Crystal  Space group  Case  Theory  Result
Sm2SeF4  No. 166  -  r²SCAN  E_f -3.96 eV atom⁻¹
KLiS  No. 129  -  r2SCAN+rVV10  D_calc 2.04 g cm⁻³; formation energy with respect to competing phases -51 meV/atom; cohesive energy per atom 3.32 eV atom⁻¹
GaAs (dopant: Zn, doping density: 10^20.7/cm³, growth: 1000 °C at anion share 0.5)  -  -  VASP (PBEsol with hybrid band edges)  log₁₀ of the free-hole density nh in cm⁻³ 20.27; acceptor level above the valence band maximum 0.0223 eV; chemical-potential supersaturation 0.104 eV
Ca3Cu2Si2  No. 71  -  r²SCAN  D_calc 3.15 g cm⁻³; cohesive energy per atom 3.68 eV atom⁻¹; DOS(EF) 0.557 per eV per atom
ZrCuSiAs  P4/nmm  (001) surface  RPBE  DFT-RPBE adsorption energy E_ads of H -0.40 eV; ΔE_ads(CH3) at the RPBE level 0.47 eV; relative adsorption energy Ead(H) − Ead(CH3) at the RPBE level -0.86 eV
BaLa3SnSb  P4/nmm  (001) surface  PBE  surface energy per unit area 0.25 J m-2
SbOBr  P4/nmm  -  r2SCAN+rVV10  calculated Eg 1.76 eV
hBN with C on B(0,0) N(-1,-2)  -  -  ΔSCF with r2SCAN (spin-purified singlet)  zero-phonon line (ZPL) 2.557 eV